| Crystal | Symmetry | Case | Method | Result |
|---|---|---|---|---|
| ZrRuCo5Ge6 | Cmm2 | (010)-plane biaxial strain: -3% | PBE | D(E) averaged from about 0.4 eV below to about 0.4 eV above EF 0.693 states/eV per atom |
| NbPbS2 | P63/mmc | - | PBEsol | E_f -0.98 eV per atom |
| Al4P2AsSb | Pmm2 | - | r2SCAN | average electron effective mass 0.27 m0 |
| Sc3AlN4 | Cmmm | uniaxial [001] strain of +2% | CHGNet 0.3.0 (machine-learned potential) | V/N 10.8 A^3/atom |